Calculated properties

Ga2Al3PSb4 (R3m) was studied in MACE-MPA-0 (machine-learned potential), where its lowest optical phonon at the zone centre (negative if imaginary) equals 35.53 cm⁻¹.

Within r²SCAN, monoclinic RbK3Zn2As2H2 (Pm) (-3.6% uniaxial strain along [001], other dimensions held) is found to have a lowest optical phonon at the zone centre (negative if imaginary) of 49.62 cm⁻¹, a mean electronic relative permittivity of 5.227 and a long-wavelength refractive index (mean over directions) of 2.286.